| formula | symmetry | method | density [g/cm³] | cohesive energy [eV/atom] | states at Fermi level [per eV per atom] |
|---|---|---|---|---|---|
| ThAgAuInAl | P4/nmm | r2SCAN | 10.39 | 4.14 | 0.386 |